compound  symmetry  theory  mean Nb-site bond distance (CN = 3) [Å]
VTa₂NbC₂  Pm  DFT-r2SCAN  2.200